Simulation summary

Mg4 cluster adsorbed on the clean (-111) surface of monoclinic HfO2, lowest-energy 3D or upright configuration by r²SCAN+rVV10 => minimum Mg–Mg distance within the cluster 2.87 Å, shortest adsorbate–O(surface) distance 1.96 Å, ms of the cluster (Hirshfeld, net) 0.0 μB, E_adh, frozen free-cluster reference (positive = bound) 3.41 eV
gallium phosphide (GaP) (F-43m), primary knock-on phosphorus atom, individual trajectory, 144-atom cell, T = 0 K, struck atom bound to 4 Ga atoms and given 11.9 eV of kinetic energy, directed about 3° from [111] and 68° from the direction of a bonding partner, Ga atom 4.0 Å forward along the recoil axis at a lateral offset of 2.0 Å by DFT (r2SCAN) (remark: not checked against measurements) => max. PE over trajectory frames (perfect lattice taken as zero) 10.44 eV
gallium zinc oxide (amorphous, 2 Ga per 1 Zn), O atom (neighbours Ga at 1.84 Å (which has 4 O), Ga at 1.87 Å (4 O), Zn at 2.06 Å (2 O); 3.32 Å from the defect) at an O vacancy (charge 0; the missing O was bonded to 2 Ga and 2 Zn; nearest metals Zn at 1.6 Å, Zn at 1.6 Å, Ga at 1.9 Å, Ga at 2.5 Å and Ga at 3.5 Å) by HSE06 ΔSCF on r²SCAN geometries (remark: not checked against measurements; a learned potential made the glass) => ΔBE(O 1s) relative to the O mean in the defect-free film 0.32 eV
zinc-blende aluminum arsenide (F-43m), Ni incorporated on the Al sublattice, 1×10^20 uncharged defects per cm³, each with 3 unpaired electrons by HSE06 (partly with r²SCAN force constants) + T-matrix and Boltzmann transport (remark: the same calculation in r2SCAN missed its lab check; leaves out scattering by the defect's spin or reorientation) => thermal conductivity (lattice part, 200 K) 66.3 W/mK, thermal conductivity (lattice part, 400 K) 37.2 W/mK, thermal conductivity (lattice part, 600 K) 26.2 W/mK
rhodium (Rh) (Fm-3m), decohesion at a (111) layer of tellurium atoms substituting for rhodium, Γ_Te = 4.0 nm⁻² (1 per 4 primitive 2D cells), cell charge q = 0, cleaved between atomic planes spaced by 2.19 Å by DFT (r2SCAN) (remark: not checked against measurements) => change in rigid work of separation per Te atom relative to the pure crystal -1.84 eV, σ_max of the rigid traction–separation curve 25.6 GPa, peak traction change Δσ_max/σ_max,0 relative to the pure crystal -25.8 %
indium zinc oxide (amorphous, 1 In per 2 Zn), In atom (bonded to 6 O; 3.36 Å from the defect) at an O vacancy holding one H (charge +1; as H on metal; the missing O was bonded to 2 In and 2 Zn; nearest metals Zn at 1.9 Å, In at 2.3 Å, Zn at 2.6 Å, In at 2.7 Å and Zn at 3.1 Å) by DFT (r2SCAN) (remark: such values missed their lab check, which had only other elements; a learned potential made the glass) => ¹¹⁵In nuclear quadrupole coupling constant (C_Q) 166 MHz, ηQ 0.66
single-layer NbOI2 sheet with the NbOI2-type lattice, strain: -1% biaxial, structure: nonpolar, lattice: as in the polar phase by r²SCAN+rVV10 (remark: not checked against measurements) => energy relative to the polar phase 0.94 meV per 8-atom cell
unpassivated Ge(111)-2×2 surface with germanium adatoms, neutral N atom on Ge's site, slab model with a 1.66 nm² lateral cell by RPBE//r²SCAN+rVV10 (remark: r2SCAN+rVV10 missed its lab check; includes a rearrangement of the surface; may include the trapping of the dopant's carrier) => E_seg from the 6th atomic layer to the adatom site, negative = favorable 0.26 eV, layer-6-to-top-layer segregation energy at an adatom-bearing site, negative if favourable -0.57 eV, energy change on moving the atom from the sixth layer to the second layer -0.65 eV
β-gallium oxide (C2/m), Ga monovacancy paired with S incorporated on the O sublattice, CN(Ga site) = 4 O at 1.84 Å on average, CN(O site) = 3 Ga at 1.91 Å on average, total moment 0 μ_B in the -1 charge state and 1 μ_B in the -2 charge state, using the metastable structure of the -1 charge state by hybrid DFT (HSE06) (remark: the same atoms are lower as another defect; a lower electronic state was found; one charge is never the lowest (negative U); one vibration describes it poorly; such values missed their lab check) => mean number of phonons emitted (Huang–Rhys factor) on relaxing in charge state -1 from the charge -2 geometry 33, accepting-mode phonon energy ħΩ for charge state -1, along the -1/-2 configuration coordinate 65 meV, accepting-mode phonon energy ħΩ for charge state -2, along the -1/-2 configuration coordinate 38 meV
silanol-terminated SiO2(101) in the α-cristobalite structure, αOH = 4.9 OH/nm² (single silanols only), reaction O-V(NMe2)3* + H2O + H2O → O-V(NMe2)2(OH)* + HNMe2 + H2O (co-reactant's ligand exchange; following O-H* + V(NMe2)4 → O-V(NMe2)3* + HNMe2; the grafted V is bonded to one O of the surface), slab model with a 1.63 nm² lateral cell by r²SCAN+rVV10 (remark: the reference surface isn't in its lowest form; the reference surface relaxed to a lower form) => ZPE contribution to the surface reaction barrier Ea, referenced to the adsorbed reactant -0.05 eV, ΔE_ZPE of the TS with respect to the separated reactants 0.11 eV, zero-point correction to the co-adsorption energy of both molecules before reaction 0.16 eV, ZPE(separated products) − ZPE(separated reactants) 0.05 eV
near-interface H_i at the GaN(1-100)/SiO2 interface, host a-SiO2, depth from interface 1: 3.3 Å, bonded neighbors: 1 O at q = +1, 1 Si at q = -1 by hybrid DFT (HSE06) (remark: one site in one model; its depth differs with its charge) => total spin magnetization in charge state +1 0.00 μB, shortest bond length of the H atom, to O, charge state +1 0.990 Å, IAO atomic charge of H for the defect in charge state +1 0.42 e
gaseous Ta(CH3S)Cl4 by ωB97X-D3(BJ) => dipole moment μ 2.20 D
dissociation of adsorbed AlH2(N(CH3)2) into adsorbed AlH2 and adsorbed N(CH3)2 on Al-terminated NiAl(100) by rev-vdW-DF2 (remark: this method missed its lab check) => activation energy from the adsorbed reactant 0.88 eV, Ea,app (from the gas-phase reactant) -2.21 eV
a single Zr adatom at a close-packed step of Cu(100) by transition-state theory on RPBE with r²SCAN+rVV10's prefactor (remark: the same calculation in r2SCAN+rVV10 missed its lab check on barriers; the adatom is metastable, as it's lower once it enters or rearranges the surface) => jump rate per path parallel to the step at its foot, 25 °C 5.6e+07 s⁻¹, jump rate per path parallel to the step at its foot, 100 °C 4.8e+08 s⁻¹, jump rate per path parallel to the step at its foot, 250 °C 5.7e+09 s⁻¹, jump rate per path parallel to the step at its foot, 400 °C 2.2e+10 s⁻¹
ordered In0.5Al0.5P (P-4m2), Co incorporated on the In sublattice by hybrid DFT (HSE06) (remark: less sure for a partly filled d or f shell; this method missed its lab check) => acceptor ionization energy (0/-1) 0.31 eV, (0/-1) level's depth below the conduction band minimum 1.96 eV
fluorinated anatase TiO2(101), with 5.2 terminal F and 5.2 bridging F per nm², surface Ti atom (bonded to 5 O, and to O of the adsorbate; 2.6 Å below the adsorbate-free surface's top heavy atom) beside reacted MoO2Cl2 (turned into Cl2FMoO2 (with F from the slab, on F and Ti)), coverage 0.86 per nm² by HSE06 ΔSCF on r²SCAN+rVV10 geometries (remark: its lab check passed, but had no case like this; other products may be lower; less sure for a transition metal in a compound) => titanium 2p3/2 core-electron binding energy shift (ΔCEBE) from the same level in the substrate 0.11 eV